| formula | system | method | remark | result |
|---|---|---|---|---|
| free-standing rutile (P42/mnm) SnO2(110) slab with 6 cation layers | 2×1 cell, bare, doped with 2 In for Sn and 1 O vacancy per 43 Å² cell, dopants in the middle layers | r2SCAN+rVV10 | not checked against measurements | mean change on doping in the bond vectors of cation layer 1 (counted from the surface, mean of both faces) 0.05 Å; mean change on doping in the bond vectors of cation layer 2 (counted from the surface, mean of both faces) 0.07 Å; mean change on doping in the bond vectors of cation layer 3 (counted from the surface, mean of both faces) 0.26 Å |
| isolated slab with 6 metal-atom layers built from bulk P42/nmc Hf0.5Zr0.5O2 in the (101) orientation | indexed on a 3.6 × 3.6 × 5.2 Å cell, Hf and Zr in alternate planes, bare, doped with 2 Y for Hf and 1 O vacancy per 45 Å² cell, dopants in the outermost cation layer | r2SCAN+rVV10 | not checked against measurements; the doped film is only metastable | mean change on doping in the bond vectors of cation layer 1 (counted from the face near the dopants) 0.40 Å; mean change on doping in the bond vectors of cation layer 2 (counted from the face near the dopants) 0.42 Å; mean change on doping in the bond vectors of cation layer 3 (counted from the face near the dopants) 0.10 Å; mean change on doping in the bond vectors of cation layer 4 (counted from the face near the dopants) 0.03 Å; mean change on doping in the bond vectors of cation layer 5 (counted from the face near the dopants) 0.01 Å; mean change on doping in the bond vectors of cation layer 6 (counted from the face near the dopants) 0.01 Å |
| a free-standing (110) film of 6 cation layers cut from rutile (P42/mnm) SnO2 | 2×1 cell, bare, doped with 2 Al for Sn and 1 O vacancy per 43 Å² cell, dopants in the second cation layer | r2SCAN+rVV10 | not checked against measurements | mean change on doping in the bond vectors of cation layer 1 (counted from the face near the dopants) 0.09 Å; mean change on doping in the bond vectors of cation layer 2 (counted from the face near the dopants) 0.55 Å; mean change on doping in the bond vectors of cation layer 3 (counted from the face near the dopants) 0.07 Å; mean change on doping in the bond vectors of cation layer 4 (counted from the face near the dopants) 0.01 Å; mean change on doping in the bond vectors of cation layer 5 (counted from the face near the dopants) 0.00 Å; mean change on doping in the bond vectors of cation layer 6 (counted from the face near the dopants) 0.01 Å |
| slab model of the monoclinic Hf0.5Zr0.5O2 (-111) surface (P21/c, free-standing, 6 cation layers) | Hf and Zr in alternate planes, with 2 H2O taken up on each face, doped with 2 N for O and 1 O vacancy per 44 Å² cell, dopants in the second cation layer at the face with the higher vacuum level before doping | r2SCAN+rVV10 | not checked against measurements; sensitive to the arrangement of H | mean change on doping in the bond vectors of cation layer 1 (counted from the face with the higher vacuum level before doping) 0.15 Å; mean change on doping in the bond vectors of cation layer 2 (counted from the face with the higher vacuum level before doping) 0.44 Å; mean change on doping in the bond vectors of cation layer 3 (counted from the face with the higher vacuum level before doping) 0.04 Å; mean change on doping in the bond vectors of cation layer 4 (counted from the face with the higher vacuum level before doping) 0.01 Å; mean change on doping in the bond vectors of cation layer 5 (counted from the face with the higher vacuum level before doping) 0.01 Å; mean change on doping in the bond vectors of cation layer 6 (counted from the face with the higher vacuum level before doping) 0.00 Å |
| freestanding Hf0.5Zr0.5O2 membrane with (001) faces and 6 cation layers, derived from the polar oIII polymorph (Pca2_1) | polar axis c, Hf and Zr in alternate planes, 1×2 cell, with 2 × (OH⁻ added on the positive face and H⁺ added on the negative face), doped with 1 Mg for Hf and 1 O vacancy per 53 Å² cell, dopants in the outermost cation layer at the polarization's negative face | r2SCAN+rVV10 | not checked against measurements; includes a lasting rearrangement of the host | mean change on doping in the bond vectors of cation layer 1 (counted from the polarization's positive face) 0.01 Å; mean change on doping in the bond vectors of cation layer 2 (counted from the polarization's positive face) 0.01 Å; mean change on doping in the bond vectors of cation layer 3 (counted from the polarization's positive face) 0.02 Å; mean change on doping in the bond vectors of cation layer 4 (counted from the polarization's positive face) 0.06 Å; mean change on doping in the bond vectors of cation layer 5 (counted from the polarization's positive face) 0.19 Å; mean change on doping in the bond vectors of cation layer 6 (counted from the polarization's positive face) 0.78 Å |
| slab model of the monoclinic ZrO2 (-111) surface (P21/c, free-standing, 6 cation layers) | bare, doped with 1 Ce for Zr per 44 Å² cell, dopants in the middle layers | r2SCAN+rVV10 | not checked against measurements | mean change on doping in the bond vectors of cation layer 1 (counted from the surface, mean of both faces) 0.01 Å; mean change on doping in the bond vectors of cation layer 2 (counted from the surface, mean of both faces) 0.02 Å; mean change on doping in the bond vectors of cation layer 3 (counted from the surface, mean of both faces) 0.07 Å |
| slab model of the monoclinic HfO2 (-111) surface (P21/c, free-standing, 6 cation layers) | bare, doped with 1 Al for Hf and 1 interstitial H per 44 Å² cell, dopants in the outermost cation layer | r2SCAN+rVV10 | not checked against measurements | mean change on doping in the bond vectors of cation layer 1 (counted from the face near the dopants) 0.34 Å; mean change on doping in the bond vectors of cation layer 2 (counted from the face near the dopants) 0.14 Å; mean change on doping in the bond vectors of cation layer 3 (counted from the face near the dopants) 0.04 Å; mean change on doping in the bond vectors of cation layer 4 (counted from the face near the dopants) 0.02 Å; mean change on doping in the bond vectors of cation layer 5 (counted from the face near the dopants) 0.01 Å; mean change on doping in the bond vectors of cation layer 6 (counted from the face near the dopants) 0.01 Å |
| slab model of the monoclinic ZrO2 (001) surface (P21/c, free-standing, 6 cation layers) | 2×1 cell, bare, doped with 1 Al for Zr and 1 interstitial H per 54 Å² cell, dopants in the second cation layer | r2SCAN+rVV10 | not checked against measurements | mean change on doping in the bond vectors of cation layer 1 (counted from the face near the dopants) 0.26 Å; mean change on doping in the bond vectors of cation layer 2 (counted from the face near the dopants) 0.25 Å; mean change on doping in the bond vectors of cation layer 3 (counted from the face near the dopants) 0.07 Å; mean change on doping in the bond vectors of cation layer 4 (counted from the face near the dopants) 0.02 Å; mean change on doping in the bond vectors of cation layer 5 (counted from the face near the dopants) 0.01 Å; mean change on doping in the bond vectors of cation layer 6 (counted from the face near the dopants) 0.01 Å |
| slab model of the monoclinic HfO2 (111) surface (P21/c, free-standing, 6 cation layers) | bare, doped with 2 N for O and 1 O vacancy per 49 Å² cell, dopants in the outermost cation layer | r2SCAN+rVV10 | not checked against measurements | mean change on doping in the bond vectors of cation layer 1 (counted from the face near the dopants) 0.40 Å; mean change on doping in the bond vectors of cation layer 2 (counted from the face near the dopants) 0.10 Å; mean change on doping in the bond vectors of cation layer 3 (counted from the face near the dopants) 0.02 Å; mean change on doping in the bond vectors of cation layer 4 (counted from the face near the dopants) 0.01 Å; mean change on doping in the bond vectors of cation layer 5 (counted from the face near the dopants) 0.00 Å; mean change on doping in the bond vectors of cation layer 6 (counted from the face near the dopants) 0.00 Å |
| a free-standing (001) film of 6 cation layers cut from antipolar orthorhombic (Pbca) ZrO2 | indexed on a 10.1 × 5.3 × 5.1 Å cell, bare, doped with 2 N for O and 1 O vacancy per 53 Å² cell, dopants in the second cation layer | r2SCAN+rVV10 | not checked against measurements; includes a lasting rearrangement of the host; includes a move of the O vacancy to the surface | mean change on doping in the bond vectors of cation layer 1 (counted from the face near the dopants) 0.79 Å; mean change on doping in the bond vectors of cation layer 2 (counted from the face near the dopants) 0.85 Å; mean change on doping in the bond vectors of cation layer 3 (counted from the face near the dopants) 0.38 Å; mean change on doping in the bond vectors of cation layer 4 (counted from the face near the dopants) 0.06 Å; mean change on doping in the bond vectors of cation layer 5 (counted from the face near the dopants) 0.03 Å; mean change on doping in the bond vectors of cation layer 6 (counted from the face near the dopants) 0.02 Å |
| freestanding ZrO2 membrane with (100) faces and 6 cation layers, derived from the polar oIII polymorph (Pca2_1) | polar axis c, 1×2 cell, bare, doped with 1 Sr for Zr and 1 O vacancy per 51 Å² cell, dopants in the middle layers | r2SCAN+rVV10 | not checked against measurements; the doped film is only metastable | mean change on doping in the bond vectors of cation layer 1 (counted from the surface, mean of both faces) 0.22 Å; mean change on doping in the bond vectors of cation layer 2 (counted from the surface, mean of both faces) 0.26 Å; mean change on doping in the bond vectors of cation layer 3 (counted from the surface, mean of both faces) 0.29 Å |
| slab model of the monoclinic ZrO2 (-111) surface (P21/c, free-standing, 6 cation layers) | bare, doped with 1 Ca for Zr and 1 O vacancy per 44 Å² cell, dopants in the outermost cation layer | r2SCAN+rVV10 | not checked against measurements | mean change on doping in the bond vectors of cation layer 1 (counted from the face near the dopants) 0.41 Å; mean change on doping in the bond vectors of cation layer 2 (counted from the face near the dopants) 0.08 Å; mean change on doping in the bond vectors of cation layer 3 (counted from the face near the dopants) 0.02 Å; mean change on doping in the bond vectors of cation layer 4 (counted from the face near the dopants) 0.01 Å; mean change on doping in the bond vectors of cation layer 5 (counted from the face near the dopants) 0.00 Å; mean change on doping in the bond vectors of cation layer 6 (counted from the face near the dopants) 0.00 Å |